First-principles data

Compound	Symmetry	System	Theory	Remark	Result	expt.
MgCd3SeTe3	P3m1	-	r²SCAN-L	doubtful: it includes the strain energy of another functional's geometry	energy of formation -0.7 eV/atom	-
Ag2KCsF6	I422, #97	-	SevenNet-l3i5 (machine-learned potential)	doubtful	shear modulus (Hill average) 16.04 GPa; Young's modulus (Hill average) 43.64 GPa; highest zone-centre vibration of the computed cell 366.2 cm⁻¹; Poisson's ratio (Hill average) 0.360; longitudinal speed of sound in a polycrystal 3.937 km/s; transverse speed of sound in a polycrystal 1.840 km/s	-
GaTi3N2	P6_3/mmc, #194	neutral Ga vacancy (V_Ga), 48-site supercell, all Δμ = 0 relative to the elemental phases	PET-OMat-S (machine-learned potential)	-	defect formation energy 2.5 eV	-
rock-salt SrO	Fm-3m	-	HSE06	-	calculated widest gap near the Fermi level 4.782 eV; calculated gap between filled and empty levels 4.782 eV	band gap 5.8 eV
AlNbTiC	P-3m1, #164	neutral Nb vacancy (V_Nb), 32-site supercell, all Δμ = 0 relative to the elemental phases	r²SCAN	-	defect formation energy 4.3 eV	-
SnNiCuAg	P2_1/m, #11	neutral Sn vacancy (V_Sn), calculated in a cell of 32 atoms	PBEsol	-	density of states within about 0.4 eV of the Fermi level 0.450 states/eV per atom	-
ZnPd2Ta	P4/mmm, #123	-	PBEsol	-	elastic constant C13 158.7 GPa; elastic constant C33 249.6 GPa; elastic constant C44 112.1 GPa; Poisson's ratio (Hill average) 0.318; longitudinal speed of sound in a polycrystal 4.838 km/s; transverse speed of sound in a polycrystal 2.501 km/s	-
CuAu	Pmma, #51	-	LDA	-	density of states within about 0.4 eV of the Fermi level 0.261 states/eV per atom	-